Q: What does r2SCAN meta-GGA give for MgZrNiIr (F-43m)?
A: The N(E_F) with SOC is 0.62 per eV per atom and the cohesive energy with SOC is 5.14 eV per atom.

Q: What does r2SCAN meta-GGA give for Rb5GdCr4O16 (P2/m)?
A: The on-site magnetic moment m_Gd is 6.87 μB.